Calculated properties

tetragonal LaCu2Si2 (lanthanum copper silicide) [I4/mmm] by RPBE (remark: not checked against measurements) -> ballistic conductance per unit area across the (001) plane 0.465 ×10¹⁵ S/m², ballistic conductance per unit area across the (100) plane 0.461 ×10¹⁵ S/m², ballistic conductance per unit area across the (110) plane 0.438 ×10¹⁵ S/m², ballistic conductance per unit area across the (101) plane 0.462 ×10¹⁵ S/m², ballistic conductance per unit area across the (111) plane 0.442 ×10¹⁵ S/m², ⟨G/A⟩ in the ballistic limit, averaged over all plane normals 0.463 ×10¹⁵ S/m²
orthorhombic Ta3B4 (tantalum boride) [Immm] by LAK (remark: not checked against measurements) -> ballistic conductance per unit area across the (001) plane 0.608 ×10¹⁵ S/m², ballistic conductance per unit area across the (100) plane 0.794 ×10¹⁵ S/m², ballistic conductance per unit area across the (010) plane 0.703 ×10¹⁵ S/m², ballistic conductance per unit area across the (110) plane 0.715 ×10¹⁵ S/m², ballistic conductance per unit area across the (101) plane 0.787 ×10¹⁵ S/m², ballistic conductance per unit area across the (011) plane 0.698 ×10¹⁵ S/m²